Task: estimate the r2SCAN meta-GGA result for boron orthophosphate (I-43d, cubic).
Answer: computed electronic band gap 7.50 eV

Q: What does HSE06 hybrid DFT give for Na6Ba10W5O28 (I-4)?
A: The computed electronic band gap is 4.04 eV.